First-principles data

first intermediate in the aqueous cleavage of the Si-Si bond of SiH2(NH2)-SiH3 (a cluster model of silicon-rich nitride) by OH⁻, 3 further explicit waters, etchant at 1 mol/L, associative path; at this point: adduct / B3LYP-D4/C-PCM / interatomic distance r(Si-Si) for the bond to the departing group 2.367 Å / new Si–O bond length 1.868 Å / angle θ between the newly formed bond and the bond to the leaving group (LG) 94 degrees
second transition state in the aqueous oxidation of the Si-Si bond of SiH3-SiH3 (a cluster model of silicon) by HO2⁻, no further explicit waters, etchant at 1 mol/L, multistep oxidation; at this point: Si-O forms and Si-O breaks / B3LYP-D4/C-PCM / interatomic distance r(Si-Si) for the bond to the departing group 2.322 Å / magnitude of the unstable-mode frequency 87 cm-1 / length of the forming Si–O bond 2.560 Å / angle between the forming bond and the leaving-group bond 63 degrees